{"formula": "interstitial O near the interface of Al2O3 on 4H-SiC(0001)", "case": "0.4 Å into the amorphous Al2O3 from interface 2, the C face, (000-1), of 4H-SiC against Al2O3, bonded to 1 C + 2 Si at charge +2, bonded to 1 Al + 1 C at charge -2", "xc": "HSE06", "remark": "one site in one model; a metastable level; includes a wider rearrangement of the stack; involves a charge that breaks a bond of the interface's own; not converged with the cell's size; this method missed its lab check", "vertical -1 → -2 trap level referenced to the VBM of 4H-SiC [eV]": 0.95, "E_rel (q: -1 → -2, after the vertical transition) [eV]": 0.46, "mass-weighted displacement ΔQ between charge states -1 and -2 [amu^½ Å]": 1.4}
{"formula": "amorphous Al2O3 with 7.2 OH per nm²", "case": "band of the bend of OH bonded to two Al (the 2nd highest in wavenumber of 4 such; one mode per cell) at the reacting site after the step O-H* + HfCl4 → O-HfCl3* + HCl, 1.1 nm² cell", "xc": "r2SCAN+rVV10", "remark": "not checked against measurements; one small patch, and a learned potential made the glass; other bonds also changed, which the equation doesn't show; the product may have lower forms", "surface-normal component of the infrared intensity per cell [km/mol]": 24}
{"formula": "the aqueous cleavage of the Si-N bond of Si(NHSiH3)2(NH2)-NHSiH3 (a cluster model of silicon nitride) by HF", "case": "3 further explicit waters, etchant at 1 mol/L, associative path", "xc": "LC-ωPBE-D3(BJ)/SMD//B3LYP-D4", "remark": "this method missed its lab check; in ωB97M-V/SMD it lies below a neighboring minimum, so is no barrier from that side", "G_rel of the 2nd TS (2 H transfers, T = 25 °C, zero at isolated reactants) [kJ/mol]": 20.7}
{"formula": "clean Mo(110)", "case": "band of the skeletal bend at CH bonded to two C and two Mo (mixed with the Mo-C stretch of CH bonded to two C and Mo; the lower in wavenumber of 2 such; 2 modes per cell) at the reacting site after the step aniline → NHPh* + H* (aniline dissociates at a bond to H), 1.1 nm² cell", "xc": "r2SCAN+rVV10", "remark": "not checked against measurements; the product may have lower forms", "surface-normal component of the infrared intensity per cell [km/mol]": 0.0}